DFT results

Crystal & Symmetry & Case & Theory & Remark & Isotropic ¹¹⁹Sn hyperfine coupling constant A_iso [MHz] & ¹¹⁹Sn dipolar hyperfine coupling T (A∥ = a_iso + 2T) [MHz] \\
\hline
rutile SnO2 & P42/mnm & Re on Sn's site, charge +2, spin 1/2, about D2h symmetry, nucleus: Sn with 6 O at 2.04 to 2.14 Å, 3.22 Å from the atom with the most spin, mean of 2 alike & r2SCAN on HSE06 geometries & the isotropic part lacks core polarization & -1163 & -21.9 \\